[PET-OMat-S (machine-learned potential)] tetragonal MoNb3C2N2 (space group P4/mmm): formation energy = -0.5 eV per atom
[MACE-MPA-0 (machine-learned potential)] tetragonal Rb2SrMgBi2 (space group P-4m2): shear modulus (Hill average) = 8.88 GPa, Young's modulus (Hill average) = 22.58 GPa, elastic constant C11 = 30.30 GPa, elastic constant C12 = 8.74 GPa, elastic constant C13 = 10.86 GPa, elastic constant C33 = 26.51 GPa
[r²SCAN+SOC] trigonal PtTe2 (space group P-3m1): density of states within about 0.2 eV of the Fermi level = 0.388 states/eV per atom, mean Fermi velocity = 4.846 10⁵ m/s
[MACE-MPA-0 (machine-learned potential)] tetragonal Ba2SrSnO (space group P4/mmm): volume = 32 Å³ per atom
[HSE06] monoclinic WAlO4 (space group C2/m), (010) in-plane biaxial strain of +0.5%: calculated band gap = 2.3 eV
[PBEsol] cubic Nb3Ta (space group Fm-3m): phonon-limited resistivity at 300 K = 15 μΩ cm
[vdW-DF2] InGeSbI6 (space group P312): electron effective mass = 0.45 electron masses
[HSEsol] Mg3ZnO4 (space group Pm-3m), at 10 GPa: calculated band gap = 4.4 eV
[r²SCAN] tetragonal Ga4NAs2Sb (space group I-42m): lowest optical phonon at the zone centre (negative if imaginary) = 85.28 cm⁻¹
[PBEsol] trigonal SrBi2S6 (space group P-31m), +1% strain applied along the [1-100] axis: volume = 27 Å³ per atom
[LDA] tetragonal BaMn2PAs (space group I4mm): magnetic moment = 0.5 μB per atom
[HSE06] monoclinic Cu3Sn4 (space group C2/m), shear strain of +3.38% between the [100] and [010] directions: calculated band gap = 0.0 eV
[PBEsol] tetragonal CuHg2AlS4 (space group I-42m): volume = 21 Å³ per atom
[HSE06] rhombohedral CdIn4P4S (space group R3m): calculated smallest direct gap = 1.266 eV
[r²SCAN] monoclinic Li2HgSnSeTe3 (space group Cm), under uniaxial strain of +2.4% in the [010] direction, other dimensions fixed: calculated band gap = 0.7 eV
[PET-MAD-S 1.6 (machine-learned potential)] Sc2C (space group Fd-3m): volume = 17 Å³ per atom
[HSE06] rhombohedral SrAg4Sb2 (space group R-3m), +2% strain applied along the [11-20] axis: density of states within about 0.2 eV of the Fermi level = 0.087 states/eV per atom, energy relative to the unstrained cell = 2.012 meV/atom, uniaxial stress, positive in tension = 1.325 GPa
[SOGGA] trigonal Na2CdTe2 (space group P3m1): volume = 29 Å³ per atom
[PBEsol] Ag2AcScSe4 (space group P2/m) (remark: doubtful): hole mass (harmonic mean over directions) = 0.279 m_e
[PBEsol] trigonal HgPbSe (space group P3m1), keeping the HgSnSe lattice: density of states within about 0.2 eV of the Fermi level = 0.209 states/eV per atom, mean Fermi velocity = 7.631 10⁵ m/s
[HSE06] LaBiO4 (space group C2/c): calculated band gap = 2.7 eV
[LDA] tetragonal La2RuSe (space group P4/mmm): density of states within about 0.2 eV of the Fermi level = 0.522 states/eV per atom
[PBEsol] MgZn5Se4Te2 (space group P3m1) (remark: doubtful): mean electronic relative permittivity = 7.422, long-wavelength refractive index (mean over directions) = 2.724
[HSE06] tetragonal Cu4HgO5 (space group I4/m) (remark: doubtful: the run may have ended in a false, metastable or unconverged electronic or spin state): density of states within about 0.2 eV of the Fermi level = 0.400 states/eV per atom